{"compound": "bare (110) face of NiAl", "system": "surface Al atom (bonded to 6 Ni and 3 Al, and to O of the adsorbate; 0.2 Å above the adsorbate-free surface's top heavy atom; one of 2 alike) beside intact adsorbed Si(OEt)4, θ = 1.08 nm⁻²", "method": "r²SCAN+rVV10", "remark": "partly dissociated, with a bond stretched by over 18%", "d_min(Al–Ni) [Å]": 2.51, "distance from Al to its farthest bonded Ni neighbor [Å]": 2.63, "d_min(Al–Al) [Å]": 2.85, "largest bond length d(Al–Al) [Å]": 3.01, "substrate–adsorbate bond distance d(Al–O) [Å]": 1.85}